First-principles data

MACE-MPA-0 (machine-learned potential) gives the hafnium iron platinum antimonide Hf2FePtSb2 [I-42d] an incompressibility of 139 GPa.
DFT-r2SCAN gives intermetallic HfWMn4 [P-3m1] an incompressibility of 266 GPa.